Simulation summary

At the DFT (PBEsol) level, orthorhombic InIrCa (Pnma) shows a ΘD (elastic) of 221.1 K.
At the MACE-MPA-0 (machine-learned potential) level, monoclinic SiGe5 (P2_1/m) shows a ΘD (elastic) of 353.7 K.
At the DFT (PBEsol) level, orthorhombic Y3Sb2Se (Immm) shows a ΘD (elastic) of 290.1 K.
At the MACE-MPA-0 (machine-learned potential) level, cubic NiCsF3 (Pm-3m) (remark: not the ground state) shows a ΘD (elastic) of 313.7 K.
At the DFT (LDA) level, hexagonal La2Te2HF (P-6m2) shows a ΘD (elastic) of 306.6 K.
According to WC, trigonal Bi2AuPd (P-3m1) (at 2 GPa) has a ΘD (elastic) of 160.9 K.
According to DFT (PBEsol), orthorhombic Ga2ZnLu9 (Cmmm) has a ΘD (elastic) of 218.3 K.
According to hybrid DFT (HSE06), SiGe (P3m1) has a ΘD (elastic) of 475.7 K.
According to DFT (PBEsol), tetragonal SnMg2SiN4 (I-4) has a ΘD (elastic) of 610.2 K.
According to DFT (PBEsol), rhombohedral HfLaP2 (R-3m) has a ΘD (elastic) of 355.2 K.
According to DFT (PBEsol), monoclinic Zn2HgCdS4 (Pm) has a ΘD (elastic) of 251.4 K.
According to DFT (r2SCAN), rhombohedral Al3Ga3InAs7 (R3m) has a ΘD (elastic) of 348.6 K.
According to DFT (PBEsol), rhombohedral Sr2PI (R-3m) (in the unit cell of Sr2AsI) has a ΘD (elastic) of 213.4 K.
At the DFT (PBEsol) level, InB4N5 (I-4) shows a ΘD (elastic) of 1100 K.
At the DFT (PBEsol) level, tetragonal NbKRb2O4 (I-42m) shows a ΘD (elastic) of 195.3 K.
According to DFT (r2SCAN), orthorhombic Ru6TaHf2Sc3 (Cmmm) has a ΘD (elastic) of 394.7 K.
According to DFT (PBEsol), tetragonal Cu2Cr (I4/mmm) (remark: not the ground state; doubtful) has a ΘD (elastic) of 401.1 K.
According to DFT (r2SCAN), In3S4 (Cmmm) (on the lattice of Sc3S4) has a ΘD (elastic) of 362.4 K.
According to DFT (PBEsol), monoclinic Co2SiGe (P2_1) (in the unit cell of Ru2SiGe) has a ΘD (elastic) of 355.8 K.
According to DFT (r2SCAN), rhombohedral GdCaPTe (R3m) has a ΘD (elastic) of 295.8 K.
At the hybrid DFT (HSE06) level, monoclinic PtNb5 (C2/m) shows a ΘD (elastic) of 324.6 K.
At the DFT (r2SCAN) level, MgCd4S3Se2 (R3m) shows a ΘD (elastic) of 215.3 K.
At the DFT (PBEsol) level, tetragonal CrIn2O6 (I-42m) shows a ΘD (elastic) of 417.7 K.
According to PET-OMAD-S (machine-learned potential), orthorhombic GaZnY (Imm2) has a ΘD (elastic) of 361.8 K.
According to DFT (r2SCAN), monoclinic PtRh6 (C2/m) has a ΘD (elastic) of 458.7 K.
According to DFT (PBEsol), orthorhombic Sc2PSe (Pmmn) (in the unit cell of Sc2AsSe) has a ΘD (elastic) of 445.2 K.
At the MACE-MPA-0 (machine-learned potential) level, MnCu2 (Cmcm) shows a ΘD (elastic) of 339.3 K.
According to hybrid DFT (HSE06), VGe2 (I4/mmm) has a ΘD (elastic) of 537.2 K.
At the DFT (PBEsol) level, monoclinic InScY2N4 (C2/m) shows a ΘD (elastic) of 585.5 K.
At the DFT (PBEsol) level, Gd2Au2In (P4/mbm) shows a ΘD (elastic) of 197.4 K.
According to HISS, rhombohedral Pt3Mo (R-3m) has a ΘD (elastic) of 269.1 K.
At the DFT (PBEsol) level, orthorhombic SnCaS3 (Cmcm) shows a ΘD (elastic) of 341.6 K.